First-principles data

Task: estimate the GGA-PBEsol result for SnGe2SiTe4S4 (P2).
Answer: orientationally averaged effective hole mass (harmonic average) 0.739 m0 and mixing enthalpy with respect to P-4 SnGe2SiTe8 and P-4 SnGe2SiS8 18.05 meV/atom

Q: What does GGA-PBEsol give for a (100) film of Fr4OCl2 (about 14 Å thick (on the ordered crystal's own axes))?
A: The computed band-gap energy is 0.40 eV.

Task: estimate the HSE result for a neutral Ru vacancy in RuPd7 (Fm-3m) (32-atom cell, Ru-rich) (remark: doubtful: it includes the strain energy of another functional's geometry).
Answer: energy of formation 0.14 eV

Task: estimate the HSE12s result for the (010) surface plane of W4Mo4Cr (Fmmm) (9.3-Å-thick slab) (remark: doubtful: it includes the strain energy of another functional's geometry).
Answer: surface energy γ 3.65 J m-2